Q: What does LDA on PBEsol geometries give for structurally amorphous ZrAl (melt-quenched) (remark: a learned potential made the glass)?
A: The density of states at the Fermi level is 0.78 states/(eV atom) and the energy above the Cmcm crystal is 0.182 eV/atom.

Q: What does DD-PBE0 on HSE06 geometries give for a vacancy on the Si sublattice (VSi) in sinoite (disilicon dinitride oxide) (charge -3, spin 1/2, about C1 symmetry, nucleus: O with 2 Si at 1.61 to 1.67 Å, 2.73 Å from the atom with the most spin)?
A: The isotropic ¹⁷O hyperfine coupling a is -5.53 MHz, the axial ¹⁷O hyperfine coupling b (A∥ = a + 2b) is -1.88 MHz, the quadrupole coupling eQVzz/h of ¹⁷O is -4.59 MHz and the net spin on the atom (in its Voronoi cell) is 0.009 electrons.

Task: estimate the scalar-relativistic r2SCAN result for the zinc–cadmium neutral-atom pair in isolation (lowest electronic state found, spin-unrestricted) (remark: the basis may hold a barely bound electron too tightly).
Answer: net number of unpaired spins (0.3 Å apart) 0.00

Task: estimate the r2SCAN on r2SCAN+rVV10 geometries result for a Si atom (bonded to 4 O) of intact adsorbed Si(OEt)4 on bare Rh(111) (coverage 1.01 per nm²) (remark: the hole is probably overscreened in this small cell).
Answer: Bader charge of Si (with the core hole, counting its charge) 3.35 e and adsorbate's gain of Bader electrons with the core hole (which overstates the charge transfer) 0.47

Q: What does r2SCAN molecular dynamics give for one impact of a neutral 50 eV Ar atom on initially clean Si(100)-p(2×2) buckled-dimer surface with F at a coverage of 13.5 × 10¹⁴ cm⁻² (incident at 75° from the normal, on a line that passes 1.42 Å from F 0.9 Å above the top and 1.69 Å from F 0.3 Å above the top, slab at 0 K, depths below the host's highest atom, negative above it) (remark: one trajectory, not a mean)?
A: The distance from the projectile to its nearest atom (at 26 fs) is 2.30 Å, the distance from the projectile to its nearest atom (at 30.2 fs) is 2.60 Å, the distance from the projectile to its nearest atom (at 40.5 fs) is 1.79 Å, the distance from the projectile to its nearest atom (at 56.5 fs) is 2.36 Å, the distance from the projectile to its nearest atom (at 87.4 fs) is 2.35 Å and the distance from the projectile to its nearest atom (at 118.2 fs) is 3.11 Å.

Q: What does ωB97M-V/SMD//B3LYP-D4 give for the aqueous reaction of water with the SiGe model cluster SiH(GeH3)(SiH3)-GeH3 that breaks the Si–Ge bond (3 further explicit waters, in pure water, associative path) (remark: this method missed its lab check)?
A: The Gibbs energy of the reactant complex relative to the separated reactants (25 °C) is 20.7 kJ/mol, the Gibbs energy of the first intermediate relative to the separated reactants (adduct, 25 °C) is 115.1 kJ/mol, the Gibbs energy of the second intermediate relative to the separated reactants (with the bond broken and a new group on the center, 25 °C) is 111.2 kJ/mol, the Gibbs energy of the third transition state relative to the separated reactants (2 H transfers, 25 °C) is 113.3 kJ/mol and the Gibbs energy of the product complex relative to the separated reactants (25 °C) is -18.5 kJ/mol.

Q: What does transition-state theory on optB88-vdW//r2SCAN+rVV10 give for the reaction [C2H5O]* + Ru(dmbd)(CO)3 → [C2H5O]Ru(dmbd)(CO)2* + CO (Ru(dmbd)(CO)3 = tricarbonyl(2,3-dimethylbutadiene)ruthenium) at a full inhibitor layer of ethanol (bound by EtOH → C2H5O* + ½ H2; 5.7 per nm²), less one molecule per cell, on clean (0001) surface of ruthenium (1.57 nm² cell, gas at 10 Pa) (remark: not checked against measurements; with estimated vibrations)?
A: The Arrhenius activation energy of desorption of the gaseous product (250 °C) is 1.07 eV and the log10 of the rate constant of desorption of the gaseous product in s⁻¹ (250 °C) is 4.8.

Q: What does DD-PBE0 on HSE06 geometries give for Zr substituting for Al (ZrAl) in α-alumina (charge 0, spin 1/2, about C1 symmetry, nucleus: Al with 6 O at 1.84 to 2.01 Å, 3.5 Å from the atom with the most spin) (remark: the isotropic part lacks core polarization)?
A: The isotropic ²⁷Al hyperfine coupling a is 23.7 MHz and the axial ²⁷Al hyperfine coupling b (A∥ = a + 2b) is 1.39 MHz.